{"formula": "tetragonal MgYPd₂", "sg": "P4/mmm", "case": "neutral Y monovacancy, 32-atom host supercell, chemical potentials taken from the elemental phases", "xc": "AM05", "remark": "doubtful: it includes the strain energy of another functional's geometry", "formation energy [eV]": 2.6}
{"formula": "orthorhombic ordered Sn₀.₇₅Si₀.₂₅O₂", "sg": "Immm", "case": "neutral Sn monovacancy (site 1 of 2), 36-atom host supercell, chemical potentials taken from the elemental phases", "xc": "r²SCAN", "formation energy [eV]": 12.0}
{"formula": "triclinic La₈Ru₃Pt₂", "sg": "P-1", "case": "neutral Ru monovacancy (6-fold site), 26-atom host supercell, chemical potentials taken from the elemental phases", "xc": "rev-vdW-DF2", "remark": "doubtful: it includes the strain energy of another functional's geometry", "formation energy [eV]": 0.3}
{"formula": "monoclinic Pb₅Sn₃SeTe₇", "sg": "Cm", "case": "neutral Sn monovacancy (site 1 of 3), 48-atom host supercell, chemical potentials taken from the elemental phases", "xc": "PBEsol", "remark": "doubtful", "formation energy [eV]": 1.3}
{"formula": "monoclinic BaSnZnSb₂", "sg": "Cc", "case": "neutral Ba monovacancy, 30-atom host supercell, chemical potentials taken from the elemental phases", "xc": "r²SCAN", "formation energy [eV]": 3.2}
{"formula": "Nb4Pd5", "sg": "I4/mmm", "case": "neutral Pd vacancy (next to 6 Nb and 6 Pd), 27-atom cell, Nb-rich", "xc": "rev-vdW-DF2", "remark": "doubtful: it includes the strain energy of another functional's geometry", "formation energy [eV]": 1.6}
{"formula": "triclinic Sn₃Ge₃Si", "sg": "P1", "case": "neutral Ge-on-Sn antisite (site 1 of 6), 42-atom host supercell, chemical potentials taken from the elemental phases", "xc": "HSE06", "remark": "doubtful: it includes the strain energy of another functional's geometry", "formation energy [eV]": 0.0}
{"formula": "GdCu2O4", "sg": "I41/a", "case": "neutral Gd-on-Cu antisite, 28-atom cell, from the pure elements", "xc": "r²SCAN", "formation energy [eV]": -5.0}
{"formula": "cubic CaCu₄In", "sg": "F-43m", "case": "neutral Ca-on-In antisite, 24-atom host supercell, chemical potentials taken from the elemental phases", "xc": "r²SCAN+SOC", "remark": "doubtful: it includes the strain energy of another functional's geometry", "formation energy [eV]": 0.9}
{"formula": "monoclinic Ta₂MoGe₂Si₄", "sg": "C2", "case": "neutral Si monovacancy (next to 3 Mo, 5 Si and 2 Ta), 27-atom host supercell, chemical potentials taken from the elemental phases", "xc": "PET-OMat-S (machine-learned potential)", "formation energy [eV]": 1.4}
{"formula": "monoclinic CaMg₅La₂", "sg": "C2/m", "case": "neutral Mg monovacancy (next to 4 Ca and 8 Mg), 32-atom host supercell, chemical potentials taken from the elemental phases", "xc": "r²SCAN+rVV10", "remark": "doubtful: it includes the strain energy of another functional's geometry", "formation energy [eV]": 1.7}
{"formula": "tetragonal HfGaS", "sg": "P4/nmm", "case": "neutral S-on-Ga antisite, 48-atom host supercell, chemical potentials taken from the elemental phases", "xc": "PET-OMat-S (machine-learned potential)", "formation energy [eV]": -0.8}